[r²SCAN] MgTiF6 [R-3], Zr substituting for Ti, 1 in 4 (remark: doubtful: the cells may differ in a second way, such as a distortion that only some of them made, so their differences needn't come from the stated change): change in volume per atom = -0.343 %